Zn2AsI in P3m1
functional: PBE+D3(BJ)
remark: without LO-TO splitting
highest phonon wavenumber at q = 0 (without LO–TO splitting): 260 1/cm

anatase-type ZrO2 in I41/amd, -2.25% uniaxial strain along [001], other dimensions held
functional: DFT (PBEsol)
mean nearest-neighbour distance: 2.057 angstrom
shortest Zr–neighbor distance in the first coordination shell: 2.057 angstrom
maximum distance from Zr to its first-shell neighbors: 2.124 angstrom

Ti2WMoSi4 in Pm
functional: DFT-LDA
volume: 14.0 Å^3/atom

SiC3 in R3m, +1.5% biaxial strain in the (0001) plane, other dimensions held
functional: DFT (PBEsol)
E_strain: 7.425 meV per atom
average in-plane stress (σxx + σyy)/2 (tensile > 0): 9.669 GPa

niobium titanium oxide (NbTi3O8) in Pmm2, +2.25% shear strain between [010] and [100]
functional: DFT (PBEsol)
mean nearest-neighbour distance: 1.869 angstrom
shortest O–neighbor distance in the first coordination shell: 1.791 angstrom
maximum distance from O to its first-shell neighbors: 2.035 angstrom

ordered In0.2Ga0.8P0.4Sb0.6 in R3m
functional: DFT (PBE)
remark: doubtful
density of states within about 0.2 eV of the Fermi energy: 0.030 states/eV per atom

perovskite RbMnF3 in Pm-3m, -1.5% biaxial strain in the (001) plane
functional: DFT (PBEsol)
remark: doubtful
orientationally averaged effective hole mass (harmonic average): 2.679 m_0

zinc blende ZnS in F-43m, +1% uniaxial strain along [110]
functional: DFT (PBE)
softest optical mode frequency at q = 0 (negative if unstable): 256.9 1/cm
relative permittivity εr (electronic contribution, averaged over directions): 5.929
n∞ (orientational average): 2.435
observed: unstrained ZnS (cubic, F-43m): electronic permittivity 5.13; unstrained ZnS (zincblende, F-43m): refractive index 2.3

Ni3Cu3InBi in Pm, +1% biaxial strain in the (001) plane, other dimensions held
functional: DFT (PBEsol)
density of states within about 0.2 eV of the Fermi energy: 0.543 states/eV per atom
E_strain: 2.380 meV per atom
average in-plane stress (σxx + σyy)/2 (tensile > 0): 2.874 GPa

zirconium tin oxide (ZrSnO4) in C2, +1.5% biaxial strain in the (001) plane
functional: LAK
effective mass of electrons: 0.68 m_0

SiS2 in C2
functional: HSE06@PBE
computed lowest direct band-gap energy E_dir: 3.545 eV

NbMo intermetallic in Pm-3m
functional: DFT-LDA
density of states within about 0.2 eV of the Fermi energy: 0.553 states/eV per atom
average Fermi velocity: 8.887 10⁵ m/s